Formula & Symmetry & Functional & Result \\
\hline
La₄SnSb & C2/c & r²SCAN & mean Bader basin volume (La) 30.9 Å³; mean Bader basin volume (Sn) 35.8 Å³; mean Bader basin volume (Sb) 41.6 Å³ \\
RbAgRuCl₆ & C2 & r2SCAN+rVV10 & mean electron mass 3.90 m_e \\
Li5CoCl8 & Cmmm & HSE06 & computed least direct gap 3.78 eV; computed band gap with spin-orbit coupling 3.62 eV \\
Sc₄C₂O & R3̄m & r²SCAN & energy of formation -1.5 eV/atom \\